First-principles data

Compound	Space group	Case	Method	Remark	Result
alpha-aluminium oxide	-	Cl atom occupying an O lattice site neighboring a Zr atom occupying an Al lattice site, charge +1, spin 1/2, about C1 symmetry, nucleus: Al with 5 O at 1.77 to 2.03 Å and 1 Cl at 2.13 Å, 4.09 Å from the atom with the most spin	r2SCAN on HSE06 geometries	-	net spin within the atom's Voronoi cell 0.012 electrons
diamond cubic elemental silicon	-	Se on a lattice site neighboring a Cl interstitial defect, charge 0, spin 1/2, about Cs symmetry, nucleus: Si with 4 Si at 2.35 to 2.37 Å, 5.82 Å from the atom with the most spin, mean of 2 alike	PBEsol on HSE06 geometries	probably depends on the cell's size; sensitive to the k-mesh	net spin within the atom's Voronoi cell 0.006 electrons
ordered Hf0.5Zr0.5O2	Pc	La atom occupying a Zr lattice site neighboring a W atom occupying a Hf lattice site, polar orthorhombic phase, Hf and Zr in alternate (001) planes, charge -1, spin 1, about C1 symmetry, nucleus: Zr with 7 O at 2.04 to 2.25 Å, 3.43 Å from the atom with the most spin	DD-PBE0 on HSE06 geometries	-	net spin within the atom's Voronoi cell 0.005 electrons
alpha-quartz silicon dioxide	-	Re atom occupying a Si lattice site, charge 0, spin 1/2, about C2 symmetry, nucleus: Re with 4 O at 1.86 to 1.89 Å, part of the defect and with the most spin	r2SCAN on HSE06 geometries	-	net spin within the atom's Voronoi cell 0.724 electrons
monoclinic HfO2	P21/c	Mg on Hf's site next to interstitial Cu, charge 0, spin 1/2, about C1 symmetry, nucleus: Cu with 4 O at 1.90 to 1.95 Å, 1 Mg at 2.46 Å and 1 Hf at 2.65 Å, part of the defect and with the most spin	DD-PBE0 on HSE06 geometries	-	net spin within the atom's Voronoi cell 0.649 electrons
C	Fd-3m	Al on C's site next to Sn on C's site, charge 0, spin 1/2, about Cs symmetry, nucleus: Sn with 6 C at 1.95 to 2.42 Å and 1 Al at 2.32 Å, part of the defect, 2.13 Å from the atom with the most spin	DD-PBE0 on HSE06 geometries	-	net spin within the atom's Voronoi cell 0.020 electrons
zinc-blende Si0.5Ge0.5	F-43m	Ag atom occupying a Si lattice site, an ordered alloy, charge -1, spin 1, about C3v symmetry, nucleus: Si with 4 Ge at 2.37 to 2.41 Å, 3.9 Å from the atom with the most spin, mean of 3 alike	HSE06	the ground state is unsure	net spin within the atom's Voronoi cell 0.014 electrons; atomic s spin population ρ_s (PAW sphere) 0.001 electrons; p-projected spin magnetization within the atom's PAW sphere 0.006 electrons
3C-SiC	F-43m	Co on Si's site, 3C polytype, charge -1, spin 2, about D2d symmetry, nucleus: Si with 4 C at 1.88 to 1.89 Å, 6.16 Å from the atom with the most spin, mean of 4 alike	PBEsol on HSE06 geometries	not a gapped ground state in this method	net spin within the atom's Voronoi cell 0.004 electrons
zinc-blende GaAs	F-43m	As on Ga's site next to Te on As's site, charge 0, spin 1/2, about C3v symmetry, nucleus: Ga with 4 As at 2.44 to 2.45 Å, 7.13 Å from the atom with the most spin, mean of 3 alike	r2SCAN on HSE06 geometries	-	net spin within the atom's Voronoi cell 0.006 electrons
zinc-blende InP	F-43m	S on P's site next to a vacancy of In, charge 0, spin 1, about Cs symmetry, nucleus: In with 4 P at 2.55 to 2.57 Å, 2.55 Å from the atom with the most spin, mean of 2 alike	PBEsol on HSE06 geometries	the ground state is unsure	net spin within the atom's Voronoi cell 0.009 electrons
monoclinic zirconium oxide	-	Si atom occupying a Zr lattice site neighboring a Ti atom occupying a Zr lattice site, charge +1, spin 1/2, about C1 symmetry, nucleus: Si with 4 O at 1.64 to 1.68 Å, part of the defect, 2.83 Å from the atom with the most spin	r2SCAN on HSE06 geometries	a lower, rearranged state exists	net spin within the atom's Voronoi cell -0.005 electrons
cubic yttrium(III) oxide	-	Cl atom occupying an O lattice site, charge -1, spin 1, about C1 symmetry, nucleus: Y with 6 O at 2.23 to 2.36 Å, 5.45 Å from the atom with the most spin	HSE06	-	net spin within the atom's Voronoi cell 0.119 electrons; atomic s spin population ρ_s (PAW sphere) 0.005 electrons; p-projected spin magnetization within the atom's PAW sphere 0.019 electrons; d-projected spin magnetization within the atom's PAW sphere 0.055 electrons; atomic f spin population ρ_f (PAW sphere) 0.004 electrons
A-type lanthanum(III) oxide	-	Ge atom occupying a La lattice site neighboring a N atom occupying an O lattice site, charge +3, spin 1/2, on the O site with 4 La at a mean 2.39 Å, about C1 symmetry, nucleus: La with 7 O at 2.32 to 2.85 Å and 1 N at 2.86 Å, 2.86 Å from the atom with the most spin	PBEsol on HSE06 geometries	-	net spin within the atom's Voronoi cell 0.007 electrons
magnesia	Fm-3m	Ti atom occupying a Mg lattice site neighboring a Mg-site vacancy, charge +1, spin 1/2, about Cs symmetry, nucleus: Ti with 6 O at 1.87 to 2.11 Å, part of the defect, 4.57 Å from the atom with the most spin	DD-PBE0 on HSE06 geometries	HSE06, which gave the structure, may spread the hole too far	net spin within the atom's Voronoi cell 0.000 electrons
rutile germanium oxide	P42/mnm	Cd atom occupying a Ge lattice site, charge -1, spin 1/2, about D2h symmetry, nucleus: Ge with 6 O at 1.87 to 1.91 Å, 5.76 Å from the atom with the most spin, mean of 2 alike	HSE06	-	net spin within the atom's Voronoi cell 0.000 electrons
anatase TiO2	I41/amd	Co on Ti's site, charge -1, spin 2, about Cs symmetry, nucleus: Ti with 6 O at 1.92 to 1.99 Å, 3.7 Å from the atom with the most spin	DD-PBE0 on HSE06 geometries	-	net spin within the atom's Voronoi cell 0.023 electrons